4H-silicon carbide, Pt interstitial (Pt_i), spin magnetic moments of 0 and 1 μB in charge states +2 and +1, respectively by HISS + one-dimensional multiphonon theory with HSE06 coupling (remark: from an extrapolated curve; such values missed their lab check badly, and real capture can be far faster) => direct multiphonon capture cross-section at 300 K (hole capture at charge +1) 2.2e-17 cm²
Al(OH) + O⁺ + 2e⁻ channel in the electron ionization of gas-phase AlO(OH) by ωB97M-V//ωB97X-D3(BJ) (remark: not checked against measurements) => thermochemical threshold energy at 0 K 17.99 eV
thermal ALD of Ru on Ru(0001) from Ru(CH2CHCHCH2)(CO)3, then O2, then H2, doses: 10 Pa for 2 s then 100 Pa for 10 s then 100 Pa for 10 s, with 5 s purges by a mean-field microkinetic model on optB88-vdW//rev-vdW-DF2 (worse than guessing on published processes) (remark: this model missed its lab check; the precursor already loosens a ligand as it lands; the model has no sink for the precursor's carbon, so any that stays limits growth) => lowest temperature of the ALD window (scanned from 50 to 400 °C) 225 °C
CH2C(O)CHNCH + O → CH2C(O)CHNC + OH reaction with all species adsorbed on Cu(111) by RPBE//rev-vdW-DF2 (remark: not checked against measurements) => reaction energy (each species adsorbed separately) -0.32 eV
InGaZnO4 (amorphous, quench rate = 270 K/ps), O atom (bonded to 2 In and 2 Zn; 3.59 Å from the defect) at an O vacancy holding two H (charge 0; as two H on metals; the missing O was bonded to 1 In, 1 Ga and 2 Zn; nearest metals Ga at 1.8 Å, Zn at 2.0 Å, In at 2.2 Å, Zn at 2.3 Å and In at 3.6 Å) by r2SCAN meta-GGA (remark: such values missed their lab check; a learned potential made the glass) => quadrupole coupling C_Q of ¹⁷O 3.24 MHz, field-gradient asymmetry η 0.63
gas-phase dissociative electron attachment e⁻ + TeHEt → TeH + C2H5⁻ by B2GP-PLYP-D3(BJ)//ωB97X-D3(BJ) (remark: not checked against measurements) => thermochemical threshold energy at 0 K 2.43 eV
Ge-Si bond breaking by H2O, with assistance from HF, in the water-solvated GeH2(SiH3)-SiH3 cluster model of SiGe, direct reaction in 1 M etchant without forming an adduct, 3 extra explicit solvent waters by r²SCAN-D4/SMD//B3LYP-D4 (remark: this method missed its lab check; ωB97M-V's barriers for Ge and SiGe are far above those from measured etch rates) => Gibbs energy barrier at 25 °C (largest rise from the reactants or any minimum reached first) 177.2 kJ/mol, log10 of the Eyring rate per bond in s⁻¹ (25 °C, 1 mol/L of etchant) -18.3
Si–N bond cleavage in the silicon nitride cluster model Si(NH2)3-N(SiH3)2 by HF with acetic acid in aqueous solution, associative route in 1 M pre-associated etchant with 3 extra explicit solvent waters by r²SCAN-D4/SMD//B3LYP-D4 (remark: this method missed its lab check) => Gibbs energy of the reactant complex relative to the separated reactants (25 °C) -10.9 kJ/mol, Gibbs energy of the first transition state relative to the separated reactants (Si-F forms, 25 °C) 2.6 kJ/mol, Gibbs energy of the first intermediate relative to the separated reactants (adduct, 25 °C) -53.8 kJ/mol, Gibbs energy of the second intermediate relative to the separated reactants (adduct, 25 °C) -66.6 kJ/mol, Gibbs energy of the third transition state relative to the separated reactants (Si-O forms, 25 °C) -40.8 kJ/mol, Gibbs energy of the third intermediate relative to the separated reactants (adduct, 25 °C) -58.9 kJ/mol
Si(100)-(2×1), with one H on each dimer atom, then modified (H replaced by Cl: 3.4 per nm²), recoil ejection of Cl from the surface, kick along the outward normal to the Cl atom, which has 1 Cl-Si bond to the surface and is outermost, 1.18 nm² cell at 0 K by r2SCAN meta-GGA (remark: this method missed its lab check on differences between elements' cohesive energies) => frozen-atom removal energy (to take neutral Cl far away with every atom frozen) 4.12 eV
B_Al in NiAl(110) (Al/Ni-terminated, site depth 2.1 Å) by rev-vdW-DF2 => height of B above the clean surface's top atoms -2.19 Å, displacement of B from the lattice site 0.06 Å, distance from B to the nearest Ni 2.13 Å, Bader charge of B -0.15 e, largest displacement of a host atom 0.33 Å
gas-phase reaction CH3CH2OH + SiH(OSiH3)3 → H2 + Si(OSiH3)3(OCH2CH3), second reactant: a molecular model of a hydride; surface modeled: silica by ωB97M-V//ωB97X-D3(BJ) => Eckart tunneling factor at the highest transition state (100 °C) 2.3, Eckart tunneling factor at the highest transition state (200 °C) 1.6, Eckart tunneling factor at the highest transition state (300 °C) 1.4, Eckart tunneling factor at the highest transition state (400 °C) 1.3
a bilayer of WSSe (S-W-Se from the bottom) on MoSe2 in AbA AcA stacking, sites lettered from the bottom, anions in capitals, strained to a common lattice by HSE06-D3(BJ) on r²SCAN+rVV10 geometries (remark: not checked against measurements) => electrostatic potential step (vacuum above minus below) 724.4 mV
splitting of chemisorbed SiH2I into adsorbed SiH2 and an iodine adatom on Si-terminated WSi2(112) with the tetragonal structure by harmonic transition-state theory on r²SCAN+rVV10//rev-vdW-DF2 (remark: the same calculation in rev-vdW-DF2 missed its lab check on barriers; no saddle, as the path falls straight to the products) => log10 of the forward rate constant in s⁻¹ (200 °C) 10.1, log10 of the forward rate constant in s⁻¹ (300 °C) 10.4, log10 of the forward rate constant in s⁻¹ (400 °C) 10.6, log10 of the backward rate constant in s⁻¹ (300 °C, per site at unit coverages) 4.7
the reaction Pt(MeCp)(CH3)* → Pt(CH3)* + (MeCp)* on Pt(111) by RPBE//rev-vdW-DF2 => activation barrier from the adsorbed reactant 0.57 eV
regular O atom near the a-SiO2/a-InGaZnO4 interface (model 2), 0.5 Å into the amorphous SiO2 from interface 2, total charge +1, reaction: O-H → H on another O, sought towards the channel's middle by HSE06 hybrid DFT (remark: one path at one site in one model; the start is hardly a minimum; not checked against measurements) => forward barrier 0.00 eV, reaction energy (final less initial state) -0.11 eV
adsorbate-free monoclinic HfO2(001) surface, ordered monolayer of the carboxylic acid C13H26O2 (R-COOH → RCOO* + H*, R = dodecyl, H* on a surface anion) by r²SCAN+rVV10 on rev-vdW-DF2 geometries (remark: this kind of calculation missed its lab check; at one density or more, includes a rearrangement of the surface) => packing density with the lowest energy per molecule (out of 2.53 and 3.79) 2.53 molecules/nm²
SiHI adsorbed on Ru/Si-terminated CsCl-type RuSi(110) by rev-vdW-DF2 => net Bader charge on the adsorbate 0.19 e, work function change on adsorption (one adsorbate per 0.97 nm²) 0.20 eV, highest harmonic wavenumber of the adsorbate 2077 cm-1
amorphous phase of In-Ga-Zn-O with 2:2:1 cation stoichiometry, Zn atom (bonded to 4 O; 3.22 Å from the defect) at interstitial H (charge -1; as a hydroxyl; nearest metals Ga at 2.3 Å, In at 2.5 Å, In at 2.7 Å, In at 2.9 Å and Zn at 3.2 Å) by LAK on r²SCAN geometries (remark: such values missed their lab check; a learned potential made the glass; metals trap two of the electrons, and in HSE06 such forms are almost never as stable as charge +1) => quadrupole coupling C_Q of ⁶⁷Zn 25.6 MHz
wurtzite GaN with Gd on 8.33% of the cation sites, (0001) film at 0% biaxial strain, one quasi-random Ga44Gd4N48 cell, uniform polarization reversal through the layered hexagonal structure by r²SCAN+rVV10 (remark: this method missed its lab check; real films switch at far lower fields) => intrinsic coercive field from the path's steepest slope (forward) 41.7 MV/cm, intrinsic coercive field from the path's steepest slope (backward) 41.7 MV/cm
PCl3 adsorbate on the clean (111) surface of rhodium, intact molecule, surface coverage 1.01 nm^-2 by r²SCAN+rVV10 (remark: at best metastable, as a reacted form is lower in r2SCAN+rVV10) => net Bader charge on the adsorbate 0.03 e, work function change on adsorption -0.35 eV
bare Si(001)-2×1 surface with one P atom occupying the closest equivalent top-layer position that has no bond to the site, reaction PH3(g) → PH2* + H* (dissociative adsorption) at the two atoms of one dimer (bare Si and bare Si), surface supercell of 2.36 nm² by transition-state theory on rev-vdW-DF2//r²SCAN+rVV10 (remark: r2SCAN+rVV10 missed its lab check on barriers; the adsorbed state is at another site) => log10 of the rate constant of crossing the barrier in s⁻¹ (from the adsorbed state, 400 °C) 7.6, log10 of the rate constant of crossing the barrier in s⁻¹ (from the adsorbed state, 600 °C) 8.7, log10 of the rate constant of crossing the barrier in s⁻¹ (from the adsorbed state, 800 °C) 9.4, log10 of the rate constant of crossing the barrier in s⁻¹ (from the adsorbed state, 1000 °C) 9.9
hydrogenated amorphous SiC with 42 atomic percent hydrogen (simulated as Si40C44H60), one Xe atom by transition-state theory on r²SCAN+rVV10 (remark: not checked against measurements; the glass is a bond-switching model; uncertain by an order of magnitude or more; a real film may be far more permeable; in some cells the top is approximate, as no saddle converged) => log10 of the permeability in mol/(m s Pa) (dilute gas, 25 °C, median over 5 cells) -77.0, log10 of the permeability in mol/(m s Pa) (dilute gas, 200 °C, median over 5 cells) -53.9, log10 of the permeability in mol/(m s Pa) (dilute gas, 400 °C, median over 5 cells) -42.2
polar orthorhombic (Pca21) ZrO2 with La on 6.25% of the cation sites and Nb on 6.25% of the cation sites, zero external stress, one Zr28La2Nb2O64 SQS supercell, one domain, index 1 for the long axis and 3 for the polar axis, pointing along P relative to fluorite by r²SCAN+rVV10 (remark: not checked against measurements) => piezoelectric constant e33 -2.01 C/m², piezoelectric constant e31 -2.14 C/m², piezoelectric constant e32 -2.00 C/m², piezoelectric constant e15 -0.30 C/m², piezoelectric constant e24 0.80 C/m²
Cl substituting for Al at the coincidence interface of Al3Sc(111) with two sheets of graphene, most stable site, one solute atom per 0.87 nm², matched at 3:16 surface cells, rotated by 30°, graphene strained by 1.8% and 1.8% by r²SCAN+rVV10 (remark: an idealized interface, with no sites tried inside the graphene) => shortest Cl-Al distance from the solute 2.33 Å, shortest Cl-Sc distance from the solute 2.44 Å, shortest Cl-C distance from the solute 3.00 Å, Bader charge of the Cl solute -0.88 e, Voronoi volume of the Cl solute 24.2 Å³